First-principles data

## OH/H-terminated Ge(100)-(2×1) (one of each per dimer, all OH on the same side of the dimer row), Cl atom (bonded to Ge of the surface) of reacted BCl3 (split into BCl2HO (with OH from the slab, with no bond to the surface) and Cl (on Ge)), surface coverage 0.78 nm⁻²
r2SCAN+rVV10 results
remark: other products may be lower
interatomic distance of the Cl-Ge bond (adsorbate to substrate): 2.20 Å
height above the topmost non-hydrogen atom of the adsorbate-free surface: 0.4 Å